Calculated properties

compound & space group & case & theory & remark & mean transverse strain ε$_{trans}$ [%] \\
\hline
K$_{3}$Cl$_{2}$Br & I4/mmm & +3% uniaxial strain along [110] & DFT-PBEsol & - & -0.343 \\
TiNbN2 & P-6m2 & +1% uniaxial strain along [0001] & DFT-PBEsol & - & -0.193 \\
CoAgCu2 & Pmm2 & +0.8% uniaxial strain along [001] & DFT-PBEsol & doubtful & -0.249 \\
wurtzite CdSe & - & -1.5% uniaxial strain along [11-20] & DFT (LDA) & - & 0.541 \\
GeY$_{2}$S$_{4}$ & I$\bar{4}$m2 & +0.75% uniaxial strain along [001] & DFT-PBE & - & -0.084 \\
LaYCr$_{2}$O$_{6}$ & R3 & +1% uniaxial strain along [0001] & DFT-PBE & - & 0.054 \\
VMo$_{4}$Si$_{10}$ & I4/mmm & +0.8% uniaxial strain along [001] & DFT-PBEsol & - & -0.148 \\
In3Ga2AlN6 & P3m1 & +1.5% uniaxial strain along [11-20] & DFT-PBEsol & - & -0.421 \\
SiGe & P3m1 & -1% uniaxial strain along [0001] & DFT-PBEsol & - & 0.175 \\
W$_{2}$MoTaN$_{4}$ & P3m1 & -2.4% uniaxial strain along [1-100] & DFT-PBEsol & - & 0.617 \\
Zn$_{6}$SeTe$_{5}$ & P3m1 & -1% uniaxial strain along [1-100] & DFT-PBEsol & - & 0.285 \\
Ba2LaFe3O9 & P-3m1 & -1% uniaxial strain along [11-20] & DFT (LDA) & - & 0.256 \\
Sc$_{2}$GaAlO$_{6}$ & P$\bar{6}$m2 & -2.25% uniaxial strain along [1-100] & DFT-r2SCAN & - & 0.749 \\
TaNbN2 & P3m1 & -2% uniaxial strain along [11-20] & DFT-PBEsol & - & 0.508 \\
WC-type NbN & - & +2% uniaxial strain along [1-100] & DFT-PBEsol & - & -0.438 \\
MoSi2-type Au$_{2}$Al & I4/mmm & -1% uniaxial strain along [001] & DFT-PBEsol & - & 0.462 \\
GaBP$_{2}$ & P3m1 & -2% uniaxial strain along [0001] & DFT-PBE & - & 0.304 \\
NaAgLi$_{2}$H$_{8}$N$_{4}$ & C2 & +3.6% uniaxial strain along [001] & DFT-PBEsol & - & -1.036 \\
Co$_{3}$Ge$_{2}$ & P$\bar{6}$m2 & +0.75% uniaxial strain along [0001] & DFT-PBEsol & - & -0.161 \\
Hf2CN & R-3m & +0.75% uniaxial strain along [0001] & DFT-PBEsol & - & -0.171 \\
CsRbZrF$_{6}$ & P$\bar{3}$m1 & +1.5% uniaxial strain along [1-100] & DFT-r2SCAN & - & -0.482 \\
NbW2CN2 & P-6m2 & -2.4% uniaxial strain along [0001] & DFT (LDA) & - & 0.581 \\
Hf2SSe3 & P3m1 & +2.4% uniaxial strain along [11-20] & PBE+D3(BJ) & - & -0.444 \\
TaNiAl$_{2}$ & I$\bar{4}$m2 & +3% uniaxial strain along [110] & DFT (LDA) & doubtful & -0.814 \\
MgAl & R$\bar{3}$m & +0.5% uniaxial strain along [1-100] & DFT-PBEsol & - & -0.116 \\
Ba2TiSnO6 & P4/mmm & -2.4% uniaxial strain along [001] & DFT-r2SCAN & - & 0.631 \\
HfZr3O8 & P-4m2 & +2.4% uniaxial strain along [110] & DFT-r2SCAN & - & -0.436 \\
ThRu$_{2}$Ge$_{2}$ & I4/mmm & -0.8% uniaxial strain along [110] & DFT-r2SCAN & - & 0.208 \\
ordered Ge$_{0.75}$Si$_{0.25}$ & P3m1 & -0.5% uniaxial strain along [0001] & DFT-PBEsol & - & 0.076 \\
BaSrPt2As2 & P-3m1 & -1% uniaxial strain along [11-20] & DFT-PBEsol & - & 0.366 \\
PdNiIn$_{3}$ & P3m1 & +0.75% uniaxial strain along [11-20] & DFT-PBEsol & - & -0.236 \\
AlInGa2As4 & P-4m2 & [110] axis strained uniaxially by -0.75% & DFT-PBEsol & - & 0.253 \\